Computed values

DFT-HSE06 run on tetragonal In2Al2PAs3 [P-4m2] finished: computed Eg^dir = 1.661 eV
PBEsol0 run on monoclinic Sr5ZnO6 [C2/m] finished: computed Eg^dir = 4.824 eV